First-principles data

non-crystalline Na2Si2O5, reaction Na-O + H2O → Na-OH + H-O of one molecule with one Na-O bond, at one 2.23 Å bond picked as typical, with the attacked Na bonded to 5 O, and the leaving O to 1 Si and 3 Na at angles of 97°, 97° and 134° to the bond, before the molecule comes | r2SCAN+rVV10 (remark: a learned potential made the glass) | Bader charge on Na at the site of attack: 0.88 e | net Bader charge on the departing O: -1.62 e